Calculations on the (001) surface of Fe5Co6Al (space group Immm) (17.9 Å film) with r2SCAN meta-GGA yield a work function of 4.97 eV. With DFT (PBEsol), we obtain for a neutral barium monovacancy (V_Ba) (11-fold site) in Ba2TiSe4 (space group P21/m, monoclinic) (relative to the pure elements, supercell of 28 atoms) (remark: doubtful) a formation enthalpy of 6.62 eV. With r²SCAN+SOC, we obtain for Sb substituting for Bi in Ag4SnBi (space group F-43m) (1 in 4) a density of states N(E) averaged over approximately E_F ± 0.4 eV of 0.339 states/eV per atom. With DFT (PBEsol), we obtain for Pb6S2SeTe3 (space group C2/m, monoclinic) an incompressibility of 51 GPa. Calculations on HfZrGa2(100) surface (space group I-4m2, tetragonal) (film thickness 9.6 Å) with DFT (PBEsol) yield a calculated band gap of 0.00 eV. Calculations on Ag2Cu7(11-20) surface (space group R-3, rhombohedral) (film thickness 6.8 Å) with DFT (PBEsol) (remark: doubtful: the k-mesh, or the interpolation on it, may be too coarse) yield a work function of 4.57 eV. Calculations on a lutetium dopant on an yttrium site (Lu_Y) (site 2 of 4) in Y4CuSn8 (space group Pmm2, orthorhombic) (site fraction 1/8) with rev-vdW-DF2 (remark: doubtful) yield a density of states N(E) averaged over approximately E_F ± 0.4 eV of 0.373 states/eV per atom. Calculations on In2Te (space group P-3m1) with MGGAC yield a density of states N(E) averaged over approximately E_F ± 0.2 eV of 0.305 states/eV per atom and a Fermi-surface average of v_F of 7.503 10⁵ m/s.